At the r2SCAN+rVV10 level, the reaction Si3H8 → SiH(SiH3)2* + H* (opening one of the surface's Si-Si bonds) on Si(100)-(2×1) with H-Si-Si-H surface dimers (one H per dimer atom) (A = 1.18 nm² per cell) shows a Si-Si separation at the saddle point (bond formed in the reaction) of 3.52 Å, a d<sub>TS</sub>(H–Si) of the bond formed in the reaction of 1.66 Å, a d<sub>TS</sub>(Si–H) of the bond cleaved in the reaction of 1.57 Å, a Si-Si distance at the transition state, for a bond that the reaction breaks of 3.51 Å and a lower bound on the magnitude of the imaginary vibrational frequency at the transition state of 116 cm^-1.